Calculated properties

Compound  Symmetry  System  Theory  Remark  Result
MoHfTi2C4  P2/m, No. 10  same cell size and shape as Ti2WMoC4  PBEsol  -  phonon-limited resistivity at 300 K 25.3 μΩ cm
AlInPSb  R3m, No. 160  -  HISS  -  volume 27.0 Å³ per atom
Ru2NbTi  P4/mmm, No. 123  -  HSE12  -  bulk modulus 260 GPa
Sn3GaC3N  Pm, No. 6  -  HSE06  without LO-TO splitting  highest zone-center phonon 718 cm⁻¹
VLuN2  P63/mmc, No. 194  same cell size and shape as LuNbN2  HSE06  -  lowest optical phonon at the zone centre (negative if imaginary) 63.54 cm⁻¹
Ga4InAs2Sb3  Imm2, No. 44  ε_biax = +1% in the (001) plane  PBEsol  -  volume 27.5 Å³ per atom
IrZr2  I4/mmm, No. 139  -  r²SCAN  -  density of states within about 0.2 eV of the Fermi level 0.661 states/eV per atom; mean Fermi velocity 4.121 10⁵ m/s; Drude plasma energy (mean over directions) 4.090 eV; Drude plasma energy (in the basal plane) 3.963 eV; Drude plasma energy (along c) 4.333 eV; resistivity times mean free path, ρλ (mean over directions) 13.34 10⁻¹⁶ Ω m²
SnPt2Rh  P4/mmm, No. 123  -  HSEsol  without LO-TO splitting  highest zone-center phonon 218 cm⁻¹